Calculated properties

According to HSE06 on r2SCAN geometries, a Ga atom (bonded to 5 O; to 6 O without the defect; 3.96 Å from the defect) at an O vacancy (charge 0; the missing O was bonded to 2 Ga and 1 Zn; nearest metals Zn at 1.6 Å, Ga at 1.7 Å, Ga at 1.7 Å, Ga at 3.2 Å and Ga at 3.7 Å) in amorphous gallium-zinc oxide (5:1 Ga:Zn) (remark: such values missed their lab check; a learned potential made the glass) has a quadrupole coupling C_Q of ⁷¹Ga of -20.6 MHz.